{"formula": "NO(ads) on nitrogen-terminated ε-TaN(10-11)", "xc": "rev-vdW-DF2", "remark": "this method missed its lab check on binding energies", "harmonic Gibbs free energy of adsorption at 10 Pa and 200 °C [eV]": -3.14, "harmonic Gibbs free energy of adsorption at 10 Pa and 300 °C [eV]": -2.87, "harmonic Gibbs free energy of adsorption at 10 Pa and 400 °C [eV]": -2.62}
{"formula": "surface-bound HCHO on aluminum-terminated Al3Ta(110)", "xc": "r2SCAN+rVV10//rev-vdW-DF2", "remark": "the same calculation in rev-vdW-DF2 missed its lab check on binding energies", "harmonic Gibbs free energy of adsorption at 10 Pa and 200 °C [eV]": -0.41, "harmonic Gibbs free energy of adsorption at 10 Pa and 300 °C [eV]": -0.15, "harmonic Gibbs free energy of adsorption at 10 Pa and 400 °C [eV]": 0.11}
{"formula": "CH3CH(CH3)OH adsorbed on Al-terminated γ-TiAl(110)", "xc": "rev-vdW-DF2", "remark": "this method missed its lab check on binding energies", "harmonic Gibbs free energy of adsorption at 10 Pa and 200 °C [eV]": 0.39, "harmonic Gibbs free energy of adsorption at 10 Pa and 300 °C [eV]": 0.63, "harmonic Gibbs free energy of adsorption at 10 Pa and 400 °C [eV]": 0.88}
{"formula": "SiI4 adsorbed on Si-terminated TiSi(210) (axes b < c < a)", "xc": "r2SCAN+rVV10//rev-vdW-DF2", "remark": "the same calculation in rev-vdW-DF2 missed its lab check on binding energies; an adsorbate has partly split; some starts fell apart, so it may be short-lived", "harmonic Gibbs free energy of adsorption at 10 Pa and 200 °C [eV]": -1.38, "harmonic Gibbs free energy of adsorption at 10 Pa and 300 °C [eV]": -1.13, "harmonic Gibbs free energy of adsorption at 10 Pa and 400 °C [eV]": -0.88}
{"formula": "CH3CH2CH3 adsorbed on C49 TiSi2(021) with Si termination (a < c < b setting)", "xc": "r2SCAN+rVV10//rev-vdW-DF2", "remark": "the same calculation in rev-vdW-DF2 missed its lab check on binding energies", "harmonic Gibbs free energy of adsorption at 10 Pa and 200 °C [eV]": 0.78, "harmonic Gibbs free energy of adsorption at 10 Pa and 300 °C [eV]": 0.98, "harmonic Gibbs free energy of adsorption at 10 Pa and 400 °C [eV]": 1.19}
{"formula": "Al(Me-amd)(C2H5)2 adsorbed on Al/Co-terminated CoAl(110)", "case": "Me-amd: N,N'-dimethylacetamidinate", "xc": "optB88-vdW//rev-vdW-DF2", "remark": "the same calculation in rev-vdW-DF2 missed its lab check on binding energies", "harmonic Gibbs free energy of adsorption at 10 Pa and 200 °C [eV]": -0.25, "harmonic Gibbs free energy of adsorption at 10 Pa and 300 °C [eV]": 0.10, "harmonic Gibbs free energy of adsorption at 10 Pa and 400 °C [eV]": 0.45}
{"formula": "CO adsorbed on Ni-terminated δ-Ni2Si(100) (axes b < a < c)", "xc": "r2SCAN+rVV10//rev-vdW-DF2", "remark": "the same calculation in rev-vdW-DF2 missed its lab check on binding energies", "harmonic Gibbs free energy of adsorption at 10 Pa and 200 °C [eV]": -0.87, "harmonic Gibbs free energy of adsorption at 10 Pa and 300 °C [eV]": -0.65, "harmonic Gibbs free energy of adsorption at 10 Pa and 400 °C [eV]": -0.43}
{"formula": "CH3NCH2 adsorbate on IrSi(011) with Si termination, indexed with axes b < a < c", "xc": "rev-vdW-DF2", "remark": "this method missed its lab check on binding energies", "harmonic Gibbs free energy of adsorption at 10 Pa and 200 °C [eV]": -0.38, "harmonic Gibbs free energy of adsorption at 10 Pa and 300 °C [eV]": -0.11, "harmonic Gibbs free energy of adsorption at 10 Pa and 400 °C [eV]": 0.15}
{"formula": "MoOI3 on Si-terminated h-MoSi2(10-11)", "xc": "optB88-vdW//rev-vdW-DF2", "remark": "the same calculation in rev-vdW-DF2 missed its lab check on binding energies; the surface itself rearranges", "harmonic Gibbs free energy of adsorption at 10 Pa and 200 °C [eV]": -2.11, "harmonic Gibbs free energy of adsorption at 10 Pa and 300 °C [eV]": -1.79, "harmonic Gibbs free energy of adsorption at 10 Pa and 400 °C [eV]": -1.48}
{"formula": "Al(C2H5)2Cl on Al/Ir-terminated IrAl(110)", "xc": "optB88-vdW//rev-vdW-DF2", "remark": "the same calculation in rev-vdW-DF2 missed its lab check on binding energies", "harmonic Gibbs free energy of adsorption at 10 Pa and 200 °C [eV]": -0.59, "harmonic Gibbs free energy of adsorption at 10 Pa and 300 °C [eV]": -0.29, "harmonic Gibbs free energy of adsorption at 10 Pa and 400 °C [eV]": 0.01}
{"formula": "NO adsorbed on Mo(110)", "xc": "optB88-vdW//rev-vdW-DF2", "remark": "the same calculation in rev-vdW-DF2 missed its lab check on binding energies", "harmonic Gibbs free energy of adsorption at 10 Pa and 200 °C [eV]": -2.57, "harmonic Gibbs free energy of adsorption at 10 Pa and 300 °C [eV]": -2.32, "harmonic Gibbs free energy of adsorption at 10 Pa and 400 °C [eV]": -2.07}
{"formula": "CH3C(O)NCH2* on Ru(10-15)", "xc": "optB88-vdW//rev-vdW-DF2", "remark": "the same calculation in rev-vdW-DF2 missed its lab check on binding energies", "harmonic Gibbs free energy of adsorption at 10 Pa and 200 °C [eV]": -1.79, "harmonic Gibbs free energy of adsorption at 10 Pa and 300 °C [eV]": -1.51, "harmonic Gibbs free energy of adsorption at 10 Pa and 400 °C [eV]": -1.22}
{"formula": "surface-bound Al(N(CH3)2)3 on NiAl (110), Al/Ni-terminated", "xc": "rev-vdW-DF2", "remark": "this method missed its lab check on binding energies", "harmonic Gibbs free energy of adsorption at 10 Pa and 200 °C [eV]": -1.04, "harmonic Gibbs free energy of adsorption at 10 Pa and 300 °C [eV]": -0.73, "harmonic Gibbs free energy of adsorption at 10 Pa and 400 °C [eV]": -0.42}
{"formula": "CH4 on Co/Si-terminated CoSi2(110)", "xc": "rev-vdW-DF2", "remark": "this method missed its lab check on binding energies", "harmonic Gibbs free energy of adsorption at 10 Pa and 200 °C [eV]": 0.65, "harmonic Gibbs free energy of adsorption at 10 Pa and 300 °C [eV]": 0.80, "harmonic Gibbs free energy of adsorption at 10 Pa and 400 °C [eV]": 0.95}
{"formula": "CH3NCH2 adsorbed on Si-terminated MnP-type RhSi(011) (axes b < a < c)", "xc": "RPBE//rev-vdW-DF2", "remark": "the same calculation in rev-vdW-DF2 missed its lab check on binding energies", "harmonic Gibbs free energy of adsorption at 10 Pa and 200 °C [eV]": 0.52, "harmonic Gibbs free energy of adsorption at 10 Pa and 300 °C [eV]": 0.77, "harmonic Gibbs free energy of adsorption at 10 Pa and 400 °C [eV]": 1.01}
{"formula": "MoO2 adsorbed on Si-terminated Mo3Si(110)", "xc": "RPBE//rev-vdW-DF2", "remark": "the same calculation in rev-vdW-DF2 missed its lab check on binding energies", "harmonic Gibbs free energy of adsorption at 10 Pa and 200 °C [eV]": -3.20, "harmonic Gibbs free energy of adsorption at 10 Pa and 300 °C [eV]": -2.91, "harmonic Gibbs free energy of adsorption at 10 Pa and 400 °C [eV]": -2.62}
{"formula": "CH3OH on Al/Sc-terminated Al3Sc(111)", "xc": "RPBE//rev-vdW-DF2", "remark": "the same calculation in rev-vdW-DF2 missed its lab check on binding energies", "harmonic Gibbs free energy of adsorption at 10 Pa and 200 °C [eV]": 0.73, "harmonic Gibbs free energy of adsorption at 10 Pa and 300 °C [eV]": 0.96, "harmonic Gibbs free energy of adsorption at 10 Pa and 400 °C [eV]": 1.18}
{"formula": "NO* on Pt(111)", "xc": "r2SCAN+rVV10//rev-vdW-DF2", "remark": "the same calculation in rev-vdW-DF2 missed its lab check on binding energies", "harmonic Gibbs free energy of adsorption at 10 Pa and 200 °C [eV]": -0.93, "harmonic Gibbs free energy of adsorption at 10 Pa and 300 °C [eV]": -0.68, "harmonic Gibbs free energy of adsorption at 10 Pa and 400 °C [eV]": -0.43}
{"formula": "SiCl3OH adsorbed on Ru/Si-terminated CsCl-type RuSi(110)", "xc": "r2SCAN+rVV10//rev-vdW-DF2", "remark": "the same calculation in rev-vdW-DF2 missed its lab check on binding energies", "harmonic Gibbs free energy of adsorption at 10 Pa and 200 °C [eV]": 0.59, "harmonic Gibbs free energy of adsorption at 10 Pa and 300 °C [eV]": 0.85, "harmonic Gibbs free energy of adsorption at 10 Pa and 400 °C [eV]": 1.11}
{"formula": "SiH3Cl adsorbate on PtSi(011) with Si termination, indexed with axes b < a < c", "xc": "rev-vdW-DF2", "remark": "this method missed its lab check on binding energies", "harmonic Gibbs free energy of adsorption at 10 Pa and 200 °C [eV]": 0.76, "harmonic Gibbs free energy of adsorption at 10 Pa and 300 °C [eV]": 0.97, "harmonic Gibbs free energy of adsorption at 10 Pa and 400 °C [eV]": 1.18}
{"formula": "HF on the Al-terminated (001) surface of θ-phase CuAl2", "xc": "optB88-vdW//rev-vdW-DF2", "remark": "the same calculation in rev-vdW-DF2 missed its lab check on binding energies; some starts fell apart, so it may be short-lived", "harmonic Gibbs free energy of adsorption at 10 Pa and 200 °C [eV]": 0.75, "harmonic Gibbs free energy of adsorption at 10 Pa and 300 °C [eV]": 0.94, "harmonic Gibbs free energy of adsorption at 10 Pa and 400 °C [eV]": 1.14}
{"formula": "BHCl2* on Rh(111)", "xc": "rev-vdW-DF2", "remark": "this method missed its lab check on binding energies", "harmonic Gibbs free energy of adsorption at 10 Pa and 200 °C [eV]": -0.54, "harmonic Gibbs free energy of adsorption at 10 Pa and 300 °C [eV]": -0.29, "harmonic Gibbs free energy of adsorption at 10 Pa and 400 °C [eV]": -0.04}
{"formula": "adsorbed 1,3-C6H8 (cyclohexadiene) on Ir(211)", "case": "chd: 1,3-cyclohexadiene", "xc": "RPBE//rev-vdW-DF2", "remark": "the same calculation in rev-vdW-DF2 missed its lab check on binding energies", "harmonic Gibbs free energy of adsorption at 10 Pa and 200 °C [eV]": -0.65, "harmonic Gibbs free energy of adsorption at 10 Pa and 300 °C [eV]": -0.36, "harmonic Gibbs free energy of adsorption at 10 Pa and 400 °C [eV]": -0.08}
{"formula": "HMe-amd adsorbed on Cu(111)", "case": "HMe-amd: N,N'-dimethylacetamidine", "xc": "optB88-vdW//rev-vdW-DF2", "remark": "the same calculation in rev-vdW-DF2 missed its lab check on binding energies", "harmonic Gibbs free energy of adsorption at 10 Pa and 200 °C [eV]": 0.24, "harmonic Gibbs free energy of adsorption at 10 Pa and 300 °C [eV]": 0.50, "harmonic Gibbs free energy of adsorption at 10 Pa and 400 °C [eV]": 0.77}